HSEsol run on Mg-Au-Sn compound MgAu5Sn (P4/mmm) finished: softest optical mode frequency at q = 0 (negative if unstable) = 54.27 cm-1
HSE06 run on Ba-Ir-Rh-In compound BaIrRh2In4 (R-3m) finished: bulk modulus K = 73 GPa
TPSS run on Mg3SSe2 (P3m1) (remark: doubtful: it includes the strain energy of another functional's geometry) finished: E_form = -1.39 eV/atom
r²SCAN run on TaMoCN (P3m1), biaxial ε∥ = +1%, (0001) plane finished: near-Fermi-level density of states (DOS, window half-width ≈ 0.4 eV) = 0.404 states/eV per atom, strain energy = 4.768 meV per atom, average in-plane stress (σxx + σyy)/2 (tensile > 0) = 6.953 GPa
GW (G0W0@r2SCAN) run on GaB3N2P2, nanosheet, uniaxial strain εyy = +2%, y in-plane and ⊥ shortest lattice vector finished: calculated minimum vertical band gap = 3.780 eV
HSE06 run on Ag8Ge (I4/mmm) finished: calculated band gap = 0.00 eV
r2SCAN+D3(BJ) run on NbW3S7Se (P3m1), biaxial ε∥ = +0.75%, (0001) plane finished: unit-cell parameter a = 3.251 Å, lattice constant c = 24.65 Å, ρ = 6.976 g/cm3, mean NN distance = 2.437 Å, shortest S–neighbor distance in the first coordination shell = 2.412 Å, longest S bond length in the first coordination shell = 2.452 Å
BLYP run on Ca3MgZn2N2As2 (Pm), in the Ca3CdZn2N2As2 lattice finished: calculated minimum vertical band gap = 0.554 eV